Formula  System  Theory  V IAO atomic charge [e]  Total IAO charge on the malonate ligand [e]  Mean IAO fragment charge per aquo ligand [e]  q_IAO(O_oxo) [e]  q_IAO(most positive H) [e]  net spin population (α − β) on V
aqueous [VO(C3H2O4)(H2O)3]  distorted octahedral, doublet, ligand bound by 2 carboxyl O; ligand, in any protonation state: malonate  ωB97M-V/SMD//B3LYP-D4 with no outer waters  1.42  -1.34  0.15  -0.53  0.444  1.12